Simulation summary

Sr3MgIr8 (R3m) was studied in r2SCAN, where its L* (CIELAB colour) equals 87, its a* equals 0.00, its CIELAB b* equals 3 and its C* equals 3.